DFT results

| Crystal | Symmetry | System | Theory | Remark | Result |
|---|---|---|---|---|---|
| Ni5LiP | P4/mmm | uniaxially strained by +1.5% along [110] | r2SCAN+rVV10 | - | magnetic moment per atom 0.2 μB per atom |
| AlTi4W5 | P4/mmm | - | DFT-r2SCAN | - | mass per unit volume 12.00 g/cc; average nearest-neighbour interatomic distance 2.725 angstrom; cell parameter a 3.257 angstrom; unit cell dimension c 14.85 angstrom; average Al-site bond length (8 nearest neighbors) 2.672 angstrom |
| Ni2CoSi | F-43m | - | HSEsol | - | lowest ω_opt(Γ) (< 0 if imaginary) 210.8 cm-1 |
| CrRh5 | P4/mmm | uniaxially strained by -1.2% along [100] | DFT-PBEsol | - | cell volume per atom 13 Å3/atom |
| CaCuCl4 | I4/mcm | - | DFT-PBEsol | - | cell volume per atom 22 Å3/atom |
| Ta3Co4Ge4 | Immm | - | DFT-PBEsol | - | ΔE_f -0.4 eV/atom |
| Rb6H4ClF | C2/m | - | DFT-r2SCAN | - | average electron effective mass 0.53 m_0 |
| C12H7NO3 | P-1 | at a pressure of 2 GPa | HISS | - | computed electronic band gap 3.0 eV |
| foordite (SnNb2O6) | - | - | r2SCAN0 | - | onset of the high-absorption region (α ≥ 10/μm) 3.692 eV; optical reflectance for 589 nm light 16.88 %; n at 589 nm 2.394; k at 589 nm 0.000; n at 193 nm 2.767; k at 193 nm 1.460 |
| ScTiO3 | Pmn2_1 | - | DFT-PBEsol | - | cell volume per atom 10 Å3/atom |
| InAl5P6 | C222 | (001) in-plane biaxial strain of -2.25% | r2SCAN+D3(BJ) | - | average electron effective mass 0.34 m_0 |
| Ga2TeS | P-3m1 | P-3m1-ordered, unlike-pair fraction 17% | HSE06+D3 | - | mass per unit volume 4.724 g/cc; average nearest-neighbour interatomic distance 2.462 angstrom; cell parameter a 3.838 angstrom; unit cell dimension c 32.97 angstrom |
| HfTaW2Si4C8 | Cm | - | PET-OMAD-S (machine-learned potential) | - | ΔE_f 0.1 eV/atom |
| CdSn3Zn2O6 | Cmm2 | - | r2SCAN+rVV10 | - | cell parameter a 5.447 angstrom; b-axis lattice constant 16.46 angstrom; mass per unit volume 5.731 g/cc; average nearest-neighbour interatomic distance 2.068 angstrom |
| TaSTe | F-43m | - | mTASK | - | N(E) within ~0.4 eV of E_F 0.707 states/eV per atom |
| Ca2Au4AgSn3 | P-4m2 | - | DFT-PBEsol | - | ΔE_f -0.5 eV/atom |
| C6H14O5 | C2 | at a pressure of 6 GPa | rVV10 | without LO-TO splitting | ω_max(Γ) 3177 cm-1 |
| ZrW2NbC4 | C2/m | (001) in-plane biaxial strain of +1.6% | DFT-r2SCAN | - | longest Nb–X distance (X = first-shell neighbor) 2.293 angstrom; (001) out-of-plane strain -0.946 % |
| MoPd5Te | P4/mmm | - | MACE-MPA-0 (machine-learned potential) | - | cell volume per atom 17 Å3/atom |
| Pt3Mn4 | R3 | - | DFT-HSE06 | not the ground state | magnetic moment per atom 2.6 μB per atom |
| MgScS2 | R-3m | - | HSE12s | - | Debye temperature Θ_D from the average sound velocity 553.1 K |
| Mg2ScMoO6 | C2/m | - | TM | doubtful: it includes the strain energy of another functional's geometry | ΔE_f -2.6 eV/atom |
| K5AgO2Se | P4/mmm | on the lattice of K5AgO2Po | DFT-HSE06 | - | second-order elastic constant C13 10.99 GPa; second-order elastic constant C33 41.38 GPa; second-order elastic constant C44 8.00 GPa; isotropic Poisson ratio (VRH) 0.259; polycrystalline longitudinal sound velocity 3.548 km s⁻¹; S-wave velocity of the polycrystalline material 2.023 km s⁻¹ |
| In3GaAl2Sb6 | C222 | - | DFT-r2SCAN | - | cell volume per atom 32 Å3/atom |